Calculated properties

crystal & space group & system & method & result \\
\hline
trigonal Ga2In2SSe3 & P3m1 & As atom occupying a S lattice site, 1 in 4 & PBE0+D4 & calculated widest gap in the density of states around E_F 0.782 eV; calculated gap between the highest occupied and lowest unoccupied levels 0.000 eV \\
beta-diplatinum silicide & - & - & DFT-LDA & density of electronic states g(E) within roughly 0.4 eV on either side of the Fermi level 0.215 states/eV per atom \\
Fe3Ni & Fm-3m & - & r²SCAN & density of electronic states g(E) within roughly 0.4 eV on either side of the Fermi level 0.628 states/eV per atom; spin polarization near the Fermi level -57.51 %; polycrystalline shear modulus in the Voigt-Reuss-Hill approximation 90.07 GPa; Young's modulus E in the Hill approximation 233.1 GPa; maximum site-projected spin moment 2.999 μ_B; Poisson's ratio (Voigt–Reuss–Hill average) 0.294 \\
trigonal CHf3N2 & P-3m1 & (10-10) slab, 11.2 Å film & GGA-PBEsol & calculated band gap E_g 0.00 eV \\